Simulation summary

- Li2VSe2 (I222): DFT (r2SCAN) (remark: doubtful: it includes the strain energy of another functional's geometry) ΔE relative to the P-4m2 ordered structure (67% unlike pairs) 4.457 meV atom⁻¹
- Li2CuS2 (P-4m2, tetragonal), ordered, space group P-4m2, 33% unlike pairs: PET-OMAD-S (machine-learned potential) ΔE relative to the P-4m2 ordered structure (67% unlike pairs) 73.34 meV atom⁻¹